DFT results

## CaCu2O3 in Pmmn, La substituting for Ca, 1 in 8
TM results
remark: doubtful: it includes the strain energy of another functional's geometry
energy of substitution: -1.51 eV

## CsLiCl2 in P4/nmm, Te atom occupying a Cl lattice site (6-fold site), 1 of 16 replaced
HSE06 hybrid DFT results
remark: doubtful: it includes the strain energy of another functional's geometry
energy of substitution: 3.75 eV

## kotulskite (PdTe), Cl atom occupying a Te lattice site, 1 of 16 replaced
r2SCAN+rVV10 results
remark: doubtful: it includes the strain energy of another functional's geometry
energy of substitution: -0.11 eV

## Ti2InN in P63/mmc, Nb substituting for Ti, 1 in 16
DFT (PBEsol) results
energy of substitution: 0.94 eV

## Ge5Si in P31m, C atom occupying a Si lattice site, 1 of 6 replaced
BLYP results
remark: doubtful: it includes the strain energy of another functional's geometry
energy of substitution: 1.83 eV

## CsYIn2Br6 in R3, S atom occupying a Br lattice site (site 1 of 2), 1 of 18 replaced
r2SCAN meta-GGA results
energy of substitution: 1.29 eV

## NiAgCu2In8 in C222, Li atom occupying a Cu lattice site (next to 8 In and 2 Ni), 1 of 6 replaced
r2SCAN+rVV10 results
energy of substitution: -0.30 eV

## SiS2 in P2_1/c, Sb atom occupying a Si lattice site, 1 of 12 replaced
HSE06+D3(BJ) results
remark: doubtful: it includes the strain energy of another functional's geometry
energy of substitution: 2.85 eV

## SnW2MoS8 in Pmm2, In atom occupying a W lattice site (site 1 of 2), 1 of 4 replaced
TM results
remark: doubtful: it includes the strain energy of another functional's geometry
energy of substitution: 3.78 eV

## LaAlTe2 in Pm, Bi atom occupying a Te lattice site (next to 1 Al), 1 of 12 replaced
PET-OMAD-S+D3(BJ) (machine-learned potential) results
energy of substitution: 1.40 eV

## Y4RuPt3 in P4/mmm, La atom occupying an Y lattice site (14-fold site), 1 of 16 replaced
r2SCAN+SOC results
remark: doubtful: it includes the strain energy of another functional's geometry
energy of substitution: 0.52 eV

## SrMg2AuGa in I4mm, Zn atom occupying a Mg lattice site, 1 of 10 replaced
HSE06 hybrid DFT results
energy of substitution: 0.09 eV